Simulation summary

Q: What does r2SCAN+rVV10 give for monoclinic Zn₂Si₅O₁₂ [C2, #5]?
A: The heat of formation is -2.73 eV per atom.

Q: What does r2SCAN give for tetragonal CsRhPtGe₂ [I-4m2, #119]?
A: The heat of formation is -0.54 eV per atom.

Q: What does r2SCAN give for orthorhombic BeGeAs₂ [Pna2₁, #33]?
A: The heat of formation is -0.23 eV per atom.

Task: estimate the r2SCANh result for Ga15TiSn7IrO40 [P1].
Answer: heat of formation -1.95 eV per atom

Task: estimate the r2SCAN result for orthorhombic Y₃Ni₂Sn₃ [Cmcm, #63].
Answer: heat of formation -0.74 eV per atom

Q: What does r2SCAN+rVV10 give for Y3ScO4(O2)2 [C2/m]?
A: The heat of formation is -3.19 eV per atom.

Q: What does r2SCAN+rVV10 give for rhombohedral AlSbSi₂As₈Te₆ [R3, #146]?
A: The heat of formation is -0.11 eV per atom.

Task: estimate the r2SCAN+rVV10 result for tetragonal Cd₂SnSiAs₄ [I-4, #82].
Answer: heat of formation -0.18 eV per atom

Q: What does rev-vdW-DF2 give for hexagonal Na₂CuSb [P6₃/mmc, #194]?
A: The heat of formation is -0.25 eV per atom.

Q: What does r2SCAN+rVV10 give for monoclinic GeSi₂O₆ [C2, #5]?
A: The heat of formation is -2.62 eV per atom.

Task: estimate the r2SCAN+rVV10 result for WSi2N4 [R3m].
Answer: heat of formation -1.14 eV per atom

Q: What does r2SCAN+rVV10 give for trigonal Cs₆AgI₅ [P-3m1, #164]?
A: The heat of formation is -1.47 eV per atom.

Q: What does r2SCAN give for rhombohedral Ti₈Ga₂C₄Sb₃ [R3m, #160]?
A: The heat of formation is -0.73 eV per atom.

Q: What does r2SCAN give for CaF2-type uranium dinitride?
A: The heat of formation is -1.56 eV per atom.

Q: What does r2SCAN give for BaAl2C2 [P21/m]?
A: The heat of formation is -0.18 eV per atom.

Task: estimate the r2SCAN result for NaAgAu2Ti2O6 [C2/m].
Answer: heat of formation -1.98 eV per atom